Computed values

| compound | case | method | remark | result |
|---|---|---|---|---|
| neutral As atom interacting with a neutral Zr atom in vacuum | lowest potential curve found, separated-atom asymptote set to zero | scalar-relativistic ωB97M-V | not checked against measurements | potential energy of interaction with the atoms 0.7 Å apart 631.6 eV; potential energy of interaction with the atoms 0.8 Å apart 383.6 eV; potential energy of interaction with the atoms 0.9 Å apart 244.8 eV; potential energy of interaction with the atoms 1 Å apart 159.9 eV; potential energy of interaction with the atoms 1.1 Å apart 105.1 eV; potential energy of interaction with the atoms 1.2 Å apart 68.71 eV |
| Cl-terminated Ge(110) | reaction GeH4(g) + Cl* → GeH3* + HCl(g) (exchange with a surface group; the two bonds swap partners) at a surface Ge atom, slab model with a 1.36 nm² lateral cell | ωB97M-V//r2SCAN+rVV10 with a CCSD(T) cluster correction | not checked against measurements; a state may be no true minimum; includes the strain of a crowded layer | energy of the adsorbed products relative to the separated reactants, before desorption 2.02 eV |
| individual Na atom on a free-standing 1H-WS₂ membrane with a defect cut from its upper face by removing one W and three S atoms bonded to it | - | rev-vdW-DF2 on r2SCAN+rVV10 geometries | not checked against measurements | permeation barrier through the sheet from the upper side, relative to the adsorption site where the atom lands 1.69 eV; through-layer migration barrier for an atom landing on the lower face, relative to its landing site 1.70 eV |
| bare (001) surface of monoclinic HfO₂ | surface Hf atom (bonded to 5 O, and to O of the adsorbate; 0.9 Å below the adsorbate-free surface's top heavy atom; one of 2 alike) beside reacted EtOH (split into C2H5O (on Hf) and H (on O)), θ = 0.95 nm⁻² | r2SCAN on r2SCAN+rVV10 geometries | the surface is metastable, as it has a lower form; other products may be lower | net Bader charge of the hafnium atom in the ground state 2.64 e; Bader charge on Hf in the core-hole state, including the charge of the hole 2.78 e; full span of initial-state Hf 4f7/2 XPS shifts within the set of like atoms (highest − lowest) 0.06 eV |